{"formula": "orthorhombic Cd3MgSe3Te", "sg": "Pmm2", "case": "under biaxial strain of +0.5% in the (001) plane", "xc": "r²SCAN", "E_strain [meV atom⁻¹]": 0.309, "⟨σ∥⟩ (tension positive) [GPa]": 0.584}
{"formula": "tetragonal FeMnGe2", "sg": "P4/mmm", "case": "P4/mmm-type order, 33% pairs of dissimilar atoms", "xc": "r²SCAN", "magnetization M [Bohr magnetons per atom]": 1.0}